formula  symmetry  theory  remark  enthalpy of mixing ΔH_mix from the Immm end members Rb2GeClBr3 and Rb2GeClI3 [meV atom⁻¹]
Rb2GeClIBr2  Immm  rSCAN  doubtful: it includes the strain energy of another functional's geometry  30.57